First-principles data

Compound  Space group  Case  Method  Remark  ΔEf [eV]
Y3CuO  Cmcm  neutral O vacancy, 30-atom cell, from the pure elements  DFT (r2SCAN)  -  6.53
TiFe6Sn6  P6/mmm  neutral Va_Fe center, 39-atom cell, from the pure elements  MACE-MPA-0 (machine-learned potential)  not the ground state  0.45
Ti2Ir2Au  P4/mbm  neutral Ir_i center, 30-atom cell, from the pure elements  DFT (r2SCAN)  doubtful  2.72
HfTi2C  Cmmm  neutral Va_Ti center, 36-atom cell, from the pure elements  DFT (r2SCAN)  -  4.12
Ga2Al4P3As3  Pm  neutral Va_Al center (site 2 of 4), 24-atom cell, from the pure elements  PET-OMat-S+D3(BJ) (machine-learned potential)  -  3.96
Pd6BiO8  Fm-3m  neutral Bi_Pd center, 30-atom cell, from the pure elements  MS1  doubtful: it includes the strain energy of another functional's geometry  -0.35
W3MoS5Te3  Pm  neutral S vacancy (site 5 of 5), 24-atom cell, from the pure elements  rVV10  -  3.63
Hf2S3  R-3  neutral S vacancy, 30-atom cell, S-rich  hybrid DFT (HSE06)  doubtful: it includes the strain energy of another functional's geometry  4.37